Within DFT-PBEsol, the (110) surface of TaW4Ir5 (P4/mmm) (5.9 Å film) is found to have a density of states within about 0.2 eV of the Fermi energy of 0.983 states/eV per atom.

Within r²SCAN+rVV10, the (110) surface plane of RuPdZnGa (F-43m) (8.5 Å thick) is found to have a density of states within about 0.2 eV of the Fermi energy of 0.519 states/eV per atom.